First-principles data

Task: estimate the HSE06 result for the AuNiPd2 (11-20) surface (space group R-3m) (thickness t = 8.3 Å) (remark: doubtful: it includes the strain energy of another functional's geometry).
Answer: surface formation energy 1.5 J m⁻²

Task: estimate the r2SCAN+D3(BJ)-ATM result for silicon substituting for carbon (SiC) in rock-salt CTa (space group Fm-3m) (on 1 of 27 sublattice sites) (remark: doubtful: it includes the strain energy of another functional's geometry).
Answer: substitution energy E_sub 3.9 eV

Task: estimate the PBEsol result for manganese substituting for silver (MnAg) (site 1 of 3) in ordered Ag3Ta0.5Nb0.5Te4 (space group P-4m2) (on 1 of 12 sublattice sites).
Answer: calculated HOMO-LUMO gap 0.228 eV

Q: What does LDA give for the neutral chromium vacancy (VCr) in Cr2NRh (space group P-6m2) (36-atom supercell, referenced to the pure elements) (remark: doubtful: it includes the strain energy of another functional's geometry)?
A: The energy of formation is 2.9 eV.

Q: What does PBEsol give for gallium substituting for zinc (GaZn) in AuCu2Zn (space group Pmm2) (on 1 of 8 sublattice sites)?
A: The substitution energy E_sub is 0.0 eV.

Q: What does AM05 give for neutral hydrogen at an interstitial site (H_{i}) in EuGe2-type BaSi2 (27-atom simulation cell) (remark: doubtful)?
A: The density of states N(E) averaged over approximately EF ± 0.4 eV is 0.285 states/eV per atom.

Q: What does LDA give for the Ba2Pt (11-20) surface (space group R-3m) (thickness t = 13.5 Å) (remark: doubtful: it includes the strain energy of another functional's geometry)?
A: The surface formation energy is 0.6 J m⁻².

Task: estimate the PBEsol result for the neutral niobium vacancy (Vac_{Nb}) in C6Nb2Ta3V (space group C2/m) (36-atom supercell, referenced to the pure elements).
Answer: energy of formation 4.6 eV

Q: What does SevenNet-l3i5 (machine-learned potential) give for the BaCaCuO3 (100) surface (space group C2/m) (thickness t = 12.4 Å)?
A: The surface formation energy is 0.5 J m⁻².

Q: What does HSE06+D3 give for a 2D slab of I6Mg2Sr (space group C2/m) (number of layers: 1)?
A: The calculated bandgap energy is 4.6 eV.

Task: estimate the MACE-MPA-0+D3(BJ) (machine-learned potential) result for a neutral phosphorus-on-arsenic antisite (PAs) (site 2 of 3) in As3Ga7P3Sb (space group Cm) (42-atom supercell, referenced to the pure elements).
Answer: energy of formation -0.2 eV

Q: What does HSE06 give for a film with its surfaces parallel to the (111) planes of FeGa6Y2 (roughly 15 angstroms thick, using the ordered phase's crystallographic axes, outermost gallium atoms replaced by aluminum) (remark: doubtful)?
A: The workfunction is 4.4 eV.